Simulation summary

1. rearranged form of amorphous Si3N4 with NH2 and NH, one impact of a neutral 25 eV Ar atom, incident along the normal, aimed at a point 0.1 Å from the highest Si atom, on a line that passes 0.60 Å from H 0.7 Å above the top and 0.66 Å from N at the top, slab at 0 K, depths below the host's highest atom, negative above it: r2SCAN molecular dynamics (remark: the total energy wasn't well conserved; one trajectory, not a mean; a learned potential made the glass) net potential-energy increase ΔEp after 36.8 fs 5.48 eV, net potential-energy increase ΔEp after 50.7 fs 14.82 eV, net potential-energy increase ΔEp after 80.8 fs 15.52 eV, net potential-energy increase ΔEp after 108.7 fs 14.59 eV, net potential-energy increase ΔEp after 153.9 fs 14.00 eV, net potential-energy increase ΔEp after 174.7 fs 12.15 eV
2. atomic C on Ru(101̄1): r2SCAN+rVV10//rev-vdW-DF2 (remark: the same calculation in rev-vdW-DF2 missed its lab check) formation energy ΔEf with respect to gaseous CH₄ and H₂ 0.51 eV
3. SiCl4 adsorbed on GaN(10-10), with one OH on each top Ga and one H on each top N, coverage 1.01 per nm², intact: r2SCAN+rVV10 (remark: at best metastable, as a reacted form is lower in r2SCAN+rVV10) surface distortion energy 1.10 eV, adsorbate preparation energy 3.22 eV, interaction energy of the deformed adsorbate and surface -5.06 eV, dispersion component of the adsorption energy from the nonlocal correlation functional -0.50 eV, adsorption ΔZPE 0.01 eV, harmonic wavenumber of the highest-frequency adsorbate mode 495 cm-1
4. reaction Mo((CH3)3CN)Cl* → MoCl* + (CH3)3CN* on Mo(110): RPBE//rev-vdW-DF2 (remark: this method puts whole depositions too far uphill) surface reaction energy ΔE, each adsorbate in its own cell -0.28 eV